Simulation summary

Q: What does PET-OMAD-S (machine-learned potential) give for Hf_Pd in L12 Pd3Sn (1 out of 24)?
A: The substitution energy E_sub is -0.6 eV.

Q: What does r2SCAN+D3(BJ)-ATM give for a sheet of W2Se3Te (space group P2/m) (2 layers)?
A: The conduction-band effective mass is 0.49 m_0.

Q: What does DFT (LDA) give for Mg substituting for Ti in anatase TiO2 (space group I41/amd) (1 in 10) (remark: doubtful: the moment doesn't fit the electron count, so bands are partly filled on this k-mesh)?
A: The cell spin magnetic moment is 1.468 μ_B and the maximum local spin moment is 0.109 μ_B.

Q: What does HSE06@PBE give for rutile germanium dioxide(100) surface (space group P42/mnm) (film thickness 4.4 Å)?
A: The EA is 5.6 eV.

Q: What does DFT (r2SCAN) give for neutral Vac_Zr (site 2 of 3) in HfZr2N3 (space group P-6m2) (48 atoms per supercell, pure elements as reference)?
A: The E_form is 4.2 eV.

Task: estimate the optB86b-vdW result for CrAl2(001) surface (space group I41/amd) (film thickness 17.3 Å).
Answer: DOS near EF (about ±0.2 eV) 0.647 states/eV per atom, spin polarization ratio near the Fermi energy 20.03 % and maximum local spin moment 3.137 μ_B

Task: estimate the DFT (r2SCAN) result for K2AgBr5 (space group I4mm) (remark: doubtful).
Answer: conduction-band effective mass 0.41 m_0

Task: estimate the HSEsol result for In4AlP5(100) surface (space group I-4m2) (film thickness 8.2 Å) (remark: doubtful: it includes the strain energy of another functional's geometry).
Answer: surface formation energy 0.8 J/m2

Q: What does mBEEF give for Fe2AgS3 (space group Cmce) (remark: doubtful: it includes the strain energy of another functional's geometry)?
A: The formation enthalpy is -0.2 eV per atom.

Q: What does DFT (r2SCAN) give for Fe_B in magnesium boron nitride (space group P4/mmm) (1 out of 8) (remark: doubtful: differences from other cells or methods may come from unequal k-meshes, smearings or other settings)?
A: The maximum local spin moment is 2.405 μ_B.

Q: What does PET-OMAD-S (machine-learned potential) give for a neutral Ga vacancy in Ta2IrGa3 (space group P63/mmc) (36-atom cell, from the pure elements)?
A: The E_form is 1.2 eV.

Task: estimate the PBEsol+DMFT result for Cs2MnSnTe4(001) surface (space group Fddd) (film thickness 6.3 Å).
Answer: largest lasting magnetic moment of any d shell in the paramagnetic regime 4.764 μ_B and largest instantaneous d-shell moment m_inst 4.790 μ_B

Task: estimate the DFT (PBEsol) result for Ta_Zr in ZrCu2Sn (space group P63/mmc) (1 out of 8).
Answer: DOS near EF (about ±0.4 eV) 0.392 states/eV per atom

Task: estimate the mBEEF result for neutral Se_Sn (site 4 of 4) in Sn4S6SeTe (space group P3m1) (36 atoms per supercell, pure elements as reference) (remark: doubtful: it includes the strain energy of another functional's geometry).
Answer: E_form 2.8 eV

Task: estimate the DFT (PBEsol) result for a (100) film of CuFeSb (about 8 Å thick, with Ag for the outermost Cu).
Answer: work function 4.5 eV

Q: What does HSEsol give for Ga_Sb (site 3 of 3) in La4Ni3Sb8 (space group Fmm2) (1 out of 16)?
A: The DOS near EF (about ±0.4 eV) is 0.361 states/eV per atom.